[TASK] BrGaO4Sb2 (P4/mmm, No. 123): strong optical absorption onset E_onset at 10 μm⁻¹ = 4.056 eV, optical reflectivity at a wavelength of 589 nm = 16.02 %, refractive index at 589 nm = 2.335, Im(ñ) at 589 nm = 0.000, refractive index at 193 nm = 3.044, Im(ñ) at 193 nm = 2.100